Calculated properties

Calculations on Rb4CdAsP (space group R3m) with PBEsol yield a volume of 40.4 Å³ per atom.

Calculations on PbSiP$_2$ (space group R3m) with PET-OMAD-S+D3(BJ) (machine-learned potential) yield a volume of 24.1 Å³ per atom.